| Formula | Space group | Case | Functional | Remark | Result |
|---|---|---|---|---|---|
| α-quartz SiO2 | P3221 | C on O's site next to Hf on Si's site, charge +1, C1 symmetry, atom: the defect's C, with 1 O, 1 Si and 1 Hf as neighbours | DFT (r2SCAN) | - | largest principal self-force constant with all other atoms frozen 53.3 eV/Å²; on-site force constant along the intermediate principal axis (all other atoms fixed) 20.1 eV/Å²; self-force constant along the softest principal axis with the rest of the lattice frozen 6.37 eV/Å² |
| 4H-silicon carbide | P63mc, #186 | B–H complex (B_C–H_i), 4H polytype, charge 0, Cs symmetry, atom: the defect's H, with 1 B and 2 Si as neighbours | DFT (r2SCAN) | - | largest principal self-force constant with all other atoms frozen 22.9 eV/Å²; on-site force constant along the intermediate principal axis (all other atoms fixed) 8.51 eV/Å²; self-force constant along the softest principal axis with the rest of the lattice frozen 0.34 eV/Å²; harmonic ZPE(H) − ZPE(D) 75 meV |
| monoclinic ZrO2 | P21/c | C on O's site next to interstitial H, charge -1, at a 4-fold site of O, C1 symmetry, atom: the defect's C, with 1 H, 4 Zr and 2 O as neighbours | DFT (r2SCAN) | the structure may be metastable in r2SCAN | largest principal self-force constant with all other atoms frozen 43.8 eV/Å²; on-site force constant along the intermediate principal axis (all other atoms fixed) 20.4 eV/Å²; self-force constant along the softest principal axis with the rest of the lattice frozen 14.1 eV/Å² |
| θ-aluminium oxide | C2/m, #12 | N–vacancy complex (N_O–V_Al), charge +3, at a 3-fold site of O, Cs symmetry, atom: the defect's N, with 3 O as neighbours | DFT (r2SCAN) | - | largest principal self-force constant with all other atoms frozen 49.5 eV/Å²; on-site force constant along the intermediate principal axis (all other atoms fixed) 41.6 eV/Å²; self-force constant along the softest principal axis with the rest of the lattice frozen 17.5 eV/Å² |
| HZO | Pc, #7 | N–Sr complex (N_O–Sr_Hf), polar orthorhombic phase, Hf and Zr in alternate (001) planes, charge 0, at a 3-fold site of O, C1 symmetry, atom: the defect's N, with 1 O, 1 Hf, 1 Zr and 1 Sr as neighbours | DFT (r2SCAN) | - | largest principal self-force constant with all other atoms frozen 30.7 eV/Å²; on-site force constant along the intermediate principal axis (all other atoms fixed) 18.9 eV/Å²; self-force constant along the softest principal axis with the rest of the lattice frozen 6.04 eV/Å² |
| beta-Si3N4 | P63/m | B on Si's site, charge 0, Cs symmetry, atom: the defect's B, with 4 N as neighbours | DFT (r2SCAN) | - | largest principal self-force constant with all other atoms frozen 23.3 eV/Å²; on-site force constant along the intermediate principal axis (all other atoms fixed) 22.6 eV/Å²; self-force constant along the softest principal axis with the rest of the lattice frozen 10.2 eV/Å² |
| diamond cubic silicon | - | N–C complex (N_Si–C_i), charge -1, C1 symmetry, atom: the defect's N, with 3 Si as neighbours | DFT (r2SCAN) | - | largest principal self-force constant with all other atoms frozen 29.4 eV/Å²; on-site force constant along the intermediate principal axis (all other atoms fixed) 21.8 eV/Å²; self-force constant along the softest principal axis with the rest of the lattice frozen 4.45 eV/Å² |
| monoclinic HfO2 | P21/c | C on O's site next to N on O's site, charge +3, at a 3-fold site of O, C1 symmetry, atom: the defect's N, with 1 C and 3 Hf as neighbours | DFT (r2SCAN) | - | largest principal self-force constant with all other atoms frozen 102.2 eV/Å²; on-site force constant along the intermediate principal axis (all other atoms fixed) 8.43 eV/Å²; self-force constant along the softest principal axis with the rest of the lattice frozen 6.66 eV/Å² |